Simulation summary

crystal & space group & system & functional & lattice thermal conductivity within one 100 nm grain (a) [W/(m K)] & lattice thermal conductivity within one 100 nm grain (b) [W/(m K)] & lattice thermal conductivity within one 100 nm grain (c) [W/(m K)] \\
\hline
PbZrO4 & I4_1md, tetragonal & for T = 600 K & r2SCAN & 3.8 & 3.8 & 4.0 \\